Simulation summary

1. Mo₆AlSi (#200): HSE03 density of states within about 0.2 eV of the Fermi level 0.399 states/eV per atom
2. Rh₅Zn (#123), +0.8% (001) biaxial strain: DFT-LDA density of states within about 0.2 eV of the Fermi level 1.219 states/eV per atom, energy relative to the unstrained cell 1.744 meV/atom, mean in-plane stress, positive in tension 2.930 GPa
3. TaIrRhIn (#119), lattice fixed to that of ZrIrRhIn: WC density of states within about 0.2 eV of the Fermi level 0.909 states/eV per atom, mean Fermi velocity 2.301 10⁵ m/s
4. ordered GaP₀.₂Sb₀.₈ (#160), lattice fixed to that of In₅PSb₄: DFT (PBEsol) density of states within about 0.2 eV of the Fermi level 0.084 states/eV per atom
5. MgAu₂GeO₄ (#82), lattice fixed to that of MgAg₂GeO₄: TASK density of states within about 0.2 eV of the Fermi level 0.318 states/eV per atom
6. BaFeRhP₂ (#119): EV93 density of states within about 0.2 eV of the Fermi level 0.370 states/eV per atom
7. Ta3RuVN5 (P3m1): r2SCAN+SOC density of states within about 0.2 eV of the Fermi level 0.400 states/eV per atom
8. ZrCu₂Ni₂Ga (#44), +1% (001) biaxial strain, out-of-plane dimension fixed: DFT (PBEsol) density of states within about 0.2 eV of the Fermi level 0.714 states/eV per atom, energy relative to the unstrained cell 2.938 meV/atom, mean in-plane stress, positive in tension 3.494 GPa
9. Mn₄Pd₃Fe (#123): r2SCAN meta-GGA density of states within about 0.2 eV of the Fermi level 0.466 states/eV per atom, spin polarisation near the Fermi level -41.11 %, largest spin moment on one atom 4.221 μB
10. isoferroplatinum (FePt₃): r2SCAN+SOC (remark: not the ground state) density of states within about 0.2 eV of the Fermi level 0.760 states/eV per atom, largest spin moment on one atom 3.498 μB, largest orbital moment on one atom, in size 0.073 μB [measured: ordered moment 3.3 μB (Cu3Au type, for Fe, atomically ordered, neutron diffraction)]
11. 4H hexagonal elemental silver, -1% (0001) biaxial strain: r2SCAN meta-GGA density of states within about 0.2 eV of the Fermi level 0.264 states/eV per atom, mean Fermi velocity 14.29 10⁵ m/s, mean in-plane stress, positive in tension -1.983 GPa
12. In2CoNiSb2 (R3m): DFT (PBEsol) density of states within about 0.2 eV of the Fermi level 0.359 states/eV per atom, shear modulus (Hill average) 43.24 GPa, Young's modulus (Hill average) 113.6 GPa, elastic constant C11 156.8 GPa, elastic constant C12 72.03 GPa, elastic constant C13 76.17 GPa
13. HfCrN (#129): HSE06 hybrid DFT density of states within about 0.2 eV of the Fermi level 0.330 states/eV per atom
14. HfSeTe (P3m1): LDA (VWN) density of states within about 0.2 eV of the Fermi level 0.205 states/eV per atom, mean Fermi velocity 3.508 10⁵ m/s
15. SrYGa (#129): DFT (PBEsol) density of states within about 0.2 eV of the Fermi level 0.619 states/eV per atom, shear modulus (Hill average) 17.18 GPa, Young's modulus (Hill average) 44.08 GPa, elastic constant C11 60.22 GPa, elastic constant C12 6.78 GPa, elastic constant C13 29.50 GPa
16. TaNb₃Mo₃Al (#146): HSE06 hybrid DFT density of states within about 0.2 eV of the Fermi level 0.515 states/eV per atom
17. HfTaW (#74): r2SCAN meta-GGA density of states within about 0.2 eV of the Fermi level 1.165 states/eV per atom, Drude plasma energy (mean over directions) 4.436 eV, resistivity times mean free path, ρλ (mean over directions) 9.830 10⁻¹⁶ Ω m²
18. Ir₅RhSi₄ (#12): optB86b-vdW density of states within about 0.2 eV of the Fermi level 0.225 states/eV per atom
19. Ti₂CrN (#166): r2SCAN meta-GGA density of states within about 0.2 eV of the Fermi level 0.732 states/eV per atom, mean Fermi velocity 2.801 10⁵ m/s, spin polarisation near the Fermi level -12.45 %, largest spin moment on one atom 2.714 μB
20. MgLaZn₂Ge₂ (#164): BLYP density of states within about 0.2 eV of the Fermi level 0.332 states/eV per atom
21. Sc2HfAu (P4/mmm): OFR2 density of states within about 0.2 eV of the Fermi level 1.092 states/eV per atom, mean Fermi velocity 2.659 10⁵ m/s
22. CaYS2 (R-3m): HSE06 hybrid DFT density of states within about 0.2 eV of the Fermi level 0.293 states/eV per atom, mean Fermi velocity 7.257 10⁵ m/s
23. TaTiSb (#129): DFT (PBEsol) density of states within about 0.2 eV of the Fermi level 0.743 states/eV per atom, Drude plasma energy (mean over directions) 4.167 eV, Drude plasma energy (in the basal plane) 4.713 eV, Drude plasma energy (along c) 2.766 eV, resistivity times mean free path, ρλ (mean over directions) 12.13 10⁻¹⁶ Ω m², resistivity times mean free path, ρλ (in the basal plane) 9.542 10⁻¹⁶ Ω m²
24. Ti₃Pd₅ (#123), +1.5% (001) biaxial strain: WC density of states within about 0.2 eV of the Fermi level 0.667 states/eV per atom
25. TiRhNi₂ (#139), under 4.5 GPa: r2SCAN meta-GGA density of states within about 0.2 eV of the Fermi level 0.629 states/eV per atom, mean Fermi velocity 2.635 10⁵ m/s, spin polarisation near the Fermi level -48.75 %, largest spin moment on one atom 0.510 μB
26. ScV2N3 (Immm), on the lattice of ScTi2N3: BEEF-vdW density of states within about 0.2 eV of the Fermi level 0.728 states/eV per atom
27. Al₅N₃P₂ (#160): r2SCAN meta-GGA density of states within about 0.2 eV of the Fermi level 0.052 states/eV per atom
28. CaYIr₂Ga (#44), sheared by +4.5% between the [001] and [100] axes: HISS density of states within about 0.2 eV of the Fermi level 0.389 states/eV per atom, energy relative to the unstrained cell 5.927 meV/atom, shear stress 2.095 GPa
29. HfSb₂ (hafnium diantimonide) (#129), sheared by +4.5% between the [110] and [001] axes: r2SCAN meta-GGA density of states within about 0.2 eV of the Fermi level 0.324 states/eV per atom, energy relative to the unstrained cell 3.742 meV/atom, shear stress 1.181 GPa
30. RhPdAs (#216): r2SCAN meta-GGA density of states within about 0.2 eV of the Fermi level 0.593 states/eV per atom, mean Fermi velocity 4.362 10⁵ m/s, Drude plasma energy (mean over directions) 5.095 eV, resistivity times mean free path, ρλ (mean over directions) 11.86 10⁻¹⁶ Ω m²
31. TiSnPtSe6 (P3m1): rVV10 density of states within about 0.2 eV of the Fermi level 0.263 states/eV per atom, shear modulus (Hill average) 20.51 GPa, Young's modulus (Hill average) 52.86 GPa, elastic constant C11 113.9 GPa, elastic constant C12 36.20 GPa, elastic constant C13 22.85 GPa
32. Ti₃NbC₂N₂ (#65): HSE06 hybrid DFT density of states within about 0.2 eV of the Fermi level 0.286 states/eV per atom